Calculated properties

Compound & Space group & System & Method & Remark & Result \\
\hline
an adlayer of N(CH3)2 on Si-terminated IrSi(011) (axes b < a < c) & - & 1.57 nm² cell & optB88-vdW//rev-vdW-DF2 & not checked against measurements & mean formation energy per adsorbate (0.6 per nm², against CH4(g), NH3(g) and H2(g)) 0.67 eV; mean formation energy per adsorbate (1.3 per nm², against CH4(g), NH3(g) and H2(g)) 0.67 eV; mean formation energy per adsorbate (1.9 per nm², against CH4(g), NH3(g) and H2(g)) 0.64 eV; mean formation energy per adsorbate (2.5 per nm², against CH4(g), NH3(g) and H2(g)) 0.63 eV; mean formation energy per adsorbate (3.2 per nm², against CH4(g), NH3(g) and H2(g)) 0.64 eV; mean formation energy per adsorbate (3.8 per nm², against CH4(g), NH3(g) and H2(g)) 0.66 eV \\
CoCl$_{2}$ bulk & R-3m & etch reaction CoCl2(s) + CO(g) → CoCl2(CO)(g) & ωB97M-V//r²SCAN+rVV10 & only r2SCAN+rVV10 has a lab check's verdict; another spin state is close in energy & overall reaction energy per atom removed 2.60 eV \\
bare (110) face of molybdenum & - & inhibitor layer of methanethiol (bound by MeSH → CH3S* + ½ H2), in-plane cell area 1.54 nm² & rev-vdW-DF2//r²SCAN+rVV10 & r2SCAN+rVV10 missed its lab check on layers' densities and losses; its electronic state is in doubt & reaction energy per added molecule (from 0 to 0.7 per nm²) -2.56 eV; reaction energy per added molecule (from 0.7 to 1.3 per nm²) -2.50 eV; reaction energy per added molecule (from 1.3 to 2.6 per nm²) -2.48 eV; reaction energy per added molecule (from 2.6 to 3.3 per nm²) -2.50 eV; reaction energy per added molecule (from 3.3 to 4.6 per nm²) -2.26 eV; reaction energy per added molecule (from 4.6 to 5.2 per nm²) -2.02 eV \\
monoclinic hafnium(IV) oxide & P2$_{1}$/c & complex of niobium on the hafnium site and the oxygen vacancy, O site, CN = 3 (Hf), d$_{avg}$ = 2.08 Å, M = 0 μB (q = +3), 1 μB (q = +2) & HSE06 & the pair isn't bound at some charges; the host also self-traps holes; such energies were too low in their lab check & vertical emission energy if radiative (hole capture at charge +2) 1.97 eV; vertical photoionization energy (hole release from charge +3) 4.18 eV \\
Ti(HBr)NBr$_{2}$/TiN(100) with mixed N/Ti termination & - & - & rev-vdW-DF2 & a bond is so stretched that an adsorbate may be little more than its pieces; some starts fell apart, so it may be short-lived & shortest bond from adsorbate Ti to surface N 2.00 Å; shortest bond from adsorbate Ti to surface Ti 2.75 Å; shortest bond from adsorbate Br to surface Ti 2.75 Å; shortest bond from adsorbate N to surface Ti 1.89 Å; Br-H bond length within the adsorbate 1.53 Å; longest Ti-Br bond length within the adsorbate 2.59 Å \\
clean TiC(100) surface & - & recoil ejection of C from the surface, outermost C atom with 5 C-Ti bonds to the surface, 9.722 eV recoil along the outward surface normal, 0.75 nm² cell, 0 K, single trajectory & r²SCAN molecular dynamics & - & kinetic energy of the C along the normal (at 49.72 fs) 0.93 eV; kinetic energy of the C along the normal (at 64.64 fs) 0.69 eV \\
gaseous Al(allyl)Cl2 & - & - & PBE0-D3(BJ) & - & dipole moment 2.66 D; HOMO energy -7.36 eV; theoretical HOMO-LUMO gap 6.17 eV; zero-point energy 192.5 kJ/mol; standard entropy at 298 K 382 J/(mol K); harmonic wavenumber of the strongest infrared band 639 cm-1 \\
gas-phase dissociative ionization e⁻ + HfCpBr2 → HfCpBr⁺ + Br + 2 e⁻ & - & - & PBE0-D3(BJ)//ωB97X-D3(BJ) & not checked against measurements & thermochemical threshold energy at 0 K 11.00 eV \\